* bare W(110) vs. amorphous Si3N4 (4.3 nm⁻² NH2, 4.3 nm⁻² NH), initial uptake of bis(ethylbenzene)molybdenum after the inhibitor acetic acid (100 Pa; a layer with a one-molecule gap in each cell wherever it stays), precursor pressure of 10 Pa: transition-state theory on rev-vdW-DF2//r2SCAN+rVV10 (no better than guessing on published processes) (remark: this method missed its lab check on sticking probabilities; first steps on ideal surfaces, not a film's selectivity; one patch of a glass that a learned potential made; the slab has a lower form; this approach missed its lab check on selectivity; uptake on Si3N4 is rough; uptake on W(110) is rough) log10 of the W(110)/Si3N4 uptake rate ratio at 150 °C -3.2, log10 of the W(110)/Si3N4 uptake rate ratio at 250 °C -2.6, log10 of the W(110)/Si3N4 uptake rate ratio at 350 °C -2.2
* excess Ru atom in non-crystalline La2Si2O7, defect charge -1, EF at mid-gap, mean over cells (lowest-energy site in each): r2SCAN+rVV10 on r2SCAN geometries (remark: not checked against measurements; a learned potential made the glass) incorporation energy with respect to bulk Ru 4.51 eV, incorporation energy relative to an isolated Ru atom -2.16 eV
* gas-phase electron–OCH2CF3 collision process yielding the CF3CHO⁺ fragment ion, a neutral H atom and 2 free electrons, parent molecule: 2,2,2-trifluoroethoxyl radical: CCSD(T)//ωB97X-D3(BJ) (remark: not checked against measurements) thermodynamic threshold (T = 0 K) 12.15 eV
* C vacancy near the interface of SiO2 on 4H-SiC(11-20), 0.8 Å into the 4H-SiC from interface 2, at a site bonded to 1 O + 3 Si: TASK (remark: one site in one model; a metastable level in HSE06; a charge may be bound only by the small cell; an unsure charge correction; the same calculation in HSE06 missed its lab check) thermodynamic charge-state transition energy (-2/-3) measured from the valence band top of 4H-SiC 0.06 eV